We ran r²SCAN on the (210) surface of TiPtSi in Pnma (ending in Si over Ti) and found that its γ_surf is 1.9 J m-2.
We ran r²SCAN on the BaMn2Sn2 (101) surface in I4/mmm (terminated by Sn over Mn) and found that its site-projected magnetic moment of the outermost Mn atoms is 4.04 μ_B.